DFT results

compound & symmetry & case & method & result \\
\hline
IrBiSb & P21/c & - & hybrid DFT (HSE06) & computed smallest direct band-gap energy E$_{g}$,dir 0.65 eV \\
IrSb & P6$_{3}$/mmc & (10-10) slab & DFT (r2SCAN) & WF 4.8 eV \\